Calculated properties

When anti-site disordering in tetragonal Al$_{3}$Os$_{2}$ (I4/mmm) (long-range order parameter 0.75, where 1 is ordered and 0 random, begun with parallel moments, atoms at rest, averaged over directions, two spin channels in parallel) is calculated with LDA + Kubo-Greenwood on PBEsol geometries (remark: not checked against measurements; spin mixing could raise it; the true value may be far higher, owing to localization; spin-orbit coupling, which is left out, would probably raise it), the residual resistivity is 339 μΩ cm. We ran r2SCAN + Kubo-Greenwood on PBEsol geometries on Zr lattice sites left vacant at random in orthorhombic Si$_{2}$Zr (Cmcm) (11.8 per 100 lattice sites, or 35% of the Zr sites, atoms at rest, averaged over directions) (remark: not checked against measurements; many defects may have changed form on relaxing; a cell changed shape, which a film might not allow) and found that its residual resistivity is 158 μΩ cm and its residual resistivity per defect concentration is 13 μΩ cm per % of sites. We ran r2SCAN + Kubo-Greenwood on PBEsol geometries on randomly placed Al atoms on Rh sites in RhAl (Pm-3m) (11.8 per 100 lattice sites, or 24% of the Rh sites, atoms at rest, averaged over directions) (remark: not checked against measurements; a cell changed shape, which a film might not allow) and found that its residual resistivity is 98.9 μΩ cm and its residual resistivity per defect concentration is 8.4 μΩ cm per % of sites. We ran PBEsol + Kubo-Greenwood on N atoms dispersed at random in the lattice interstices of cubic AlNi (Pm$\bar{3}$m) (11.8 per 100 lattice sites, atoms at rest, averaged over directions) (remark: not checked against measurements) and found that its residual resistivity is 158 μΩ cm and its residual resistivity per defect concentration is 13 μΩ cm per % of sites. When antisite disorder in Al2Lu (Fd-3m) (long-range order parameter 0.01, where 1 is ordered and 0 random, atoms at rest, averaged over directions) is calculated with r2SCAN + Kubo-Greenwood on PBEsol geometries (remark: not checked against measurements; the lattice partly rebuilt itself on relaxing; a cell changed shape, which a film might not allow), the residual resistivity is 126 μΩ cm. When randomly placed Al atoms on Mo sites in Mo (Im-3m) (12.0 per 100 lattice sites, atoms at rest, averaged over directions) is calculated with r2SCAN + Kubo-Greenwood on PBEsol geometries (remark: not checked against measurements), the residual resistivity is 80.7 μΩ cm and the residual resistivity per defect concentration is 6.7 μΩ cm per % of sites. When H atoms dispersed at random in the lattice interstices of cubic Ta (Im$\bar{3}$m) (3.0 per 100 lattice sites, atoms at rest, averaged over directions) is calculated with LDA + Kubo-Greenwood on PBEsol geometries (remark: not checked against measurements), the residual resistivity is 2.2 μΩ cm and the residual resistivity per defect concentration is 0.73 μΩ cm per % of sites. We ran PBEsol + Kubo-Greenwood on randomly placed interstitial B atoms in Ru (P63/mmc) (12.0 per 100 lattice sites, atoms at rest, averaged over directions) (remark: not checked against measurements) and found that its residual resistivity is 39.0 μΩ cm and its residual resistivity per defect concentration is 3.3 μΩ cm per % of sites. When H atoms dispersed at random in the lattice interstices of cubic AlRu (Pm$\bar{3}$m) (11.8 per 100 lattice sites, atoms at rest, averaged over directions) is calculated with r2SCAN + Kubo-Greenwood on PBEsol geometries (remark: not checked against measurements), the residual resistivity is 8.6 μΩ cm and the residual resistivity per defect concentration is 0.73 μΩ cm per % of sites. We ran LDA + Kubo-Greenwood on PBEsol geometries on randomly placed B atoms on N sites in HfN (Fm-3m) (2.9 per 100 lattice sites, or 6% of the N sites, atoms at rest, averaged over directions) (remark: not checked against measurements) and found that its residual resistivity is 4.8 μΩ cm and its residual resistivity per defect concentration is 1.7 μΩ cm per % of sites. We ran LDA + Kubo-Greenwood on PBEsol geometries on N lattice sites left vacant at random in cubic NTa (Fm$\bar{3}$m) (2.9 per 100 lattice sites, or 6% of the N sites, atoms at rest, averaged over directions) (remark: not checked against measurements; may be somewhat high, as the method gives the perfect crystal a resistivity too; the perfect host distorts too; part may come from the host's own distortion) and found that its residual resistivity is 57.2 μΩ cm and its residual resistivity per defect concentration is 20 μΩ cm per % of sites. We ran PBEsol + Kubo-Greenwood on C atoms dispersed at random in the lattice interstices of tetragonal Si$_{2}$W (I4/mmm) (5.8 per 100 lattice sites, atoms at rest, averaged over directions) (remark: not checked against measurements; the true value may be far higher, owing to localization; the host has few or slow carriers, so it may be off severalfold; the interstitials may not be on their most stable site; another site could change it twofold or more) and found that its residual resistivity is 265 μΩ cm and its residual resistivity per defect concentration is 46 μΩ cm per % of sites.